At the r²SCAN level, an N vacancy near the interface of a SiO$_2$ layer on top of Si$_3$N$_4$ (3.1 Å from interface 1 in a-Si$_3$N$_4$, coordinated by 3 Si) (remark: one site in one model; one charge is only metastable; the glass itself may hold the carrier; the same calculation in HSE06 missed its lab check) shows a thermodynamic charge-state transition energy (+3/+2) measured from the valence band top of amorphous Si$_3$N$_4$ of -0.14 eV, a thermodynamic charge-state transition energy (+3/+1) measured from the valence band top of amorphous Si$_3$N$_4$ of -0.31 eV and a thermodynamic charge-state transition energy (+2/+1) measured from the valence band top of amorphous Si$_3$N$_4$ of -0.48 eV.

According to HSE06, a Si vacancy near the interface of Si3N4 on Si(001) (1.1 Å into the Si from interface 2, at a site bonded to 2 N + 2 Si) (remark: one site in one model; includes a wider rearrangement of the stack; this method missed its lab check) has a thermodynamic charge-state transition energy (-1/-2) measured from the valence band top of amorphous Si$_3$N$_4$ of 2.29 eV and a depth of the (-1/-2) defect level below the conduction band edge of amorphous Si$_3$N$_4$ of 2.15 eV.